First-principles data

* orthorhombic Ga2TeSe in Fmmm, No. 69: PET-OMAD-S (machine-learned potential) lowest ω_opt(Γ) (< 0 if imaginary) -44.27 cm⁻¹
* rutile GeO2 in P42/mnm, +0.75% biaxial strain in the (110) plane: GGA-PBE lowest ω_opt(Γ) (< 0 if imaginary) 156.4 cm⁻¹
* orthorhombic TiCoIrAl in Pmmm, No. 47: revPBE lowest ω_opt(Γ) (< 0 if imaginary) 144.9 cm⁻¹
* monoclinic Cd6TeS2Se3 in C2, No. 5: PET-OMAD-S (machine-learned potential) lowest ω_opt(Γ) (< 0 if imaginary) 39.77 cm⁻¹
* cubic NiSiC in F-43m, No. 216: MACE-MPA-0 (machine-learned potential) lowest ω_opt(Γ) (< 0 if imaginary) -128.9 cm⁻¹
* trigonal InGa3TeSe3 in P3m1, No. 156, under 6 GPa pressure: PBE+D3(BJ) lowest ω_opt(Γ) (< 0 if imaginary) 31.46 cm⁻¹
* tetragonal Pb2HfTiO6 in P4mm, No. 99: MACE-MPA-0+D3(BJ) (machine-learned potential) lowest ω_opt(Γ) (< 0 if imaginary) 19.81 cm⁻¹
* orthorhombic Sn3HfO8 in Cmmm, No. 65, using the Sn3GeO8 cell parameters: SevenNet-0 (machine-learned potential) lowest ω_opt(Γ) (< 0 if imaginary) 48.61 cm⁻¹
* C40 chromium disilicide: r²SCAN lowest ω_opt(Γ) (< 0 if imaginary) 210.5 cm⁻¹
* trigonal Ga3AlAs3Sb in P3m1, No. 156: PET-OMat-S (machine-learned potential) lowest ω_opt(Γ) (< 0 if imaginary) 40.11 cm⁻¹
* orthorhombic perovskite scandium aluminate, +1.2% isotropic strain within the (001) plane: GGA-PBE lowest ω_opt(Γ) (< 0 if imaginary) 140.1 cm⁻¹, average high-frequency dielectric constant 4.458, static refractive index n(0) averaged over directions 2.111
* orthorhombic Sn2ZrGeO8 in Pmm2, No. 25: SevenNet-0 (machine-learned potential) lowest ω_opt(Γ) (< 0 if imaginary) -160.8 cm⁻¹
* AlGaPN in Pm: GGA-PBEsol lowest ω_opt(Γ) (< 0 if imaginary) 97.77 cm⁻¹
* tetragonal GdPtBi in P42/mmc, No. 131: SevenNet-0 (machine-learned potential) lowest ω_opt(Γ) (< 0 if imaginary) 49.88 cm⁻¹
* rhombohedral zinc tin nitride in R-3m, No. 166: PET-OMat-S (machine-learned potential) lowest ω_opt(Γ) (< 0 if imaginary) 47.12 cm⁻¹
* cubic SnSi7 in P-43m, No. 215, -0.5% isotropic strain within the (001) plane: GFN1-xTB (tight binding) lowest ω_opt(Γ) (< 0 if imaginary) 67.63 cm⁻¹